Task: estimate the PW91 result for In3W [Fm-3m].
Answer: calculated band gap Eg 0.00 eV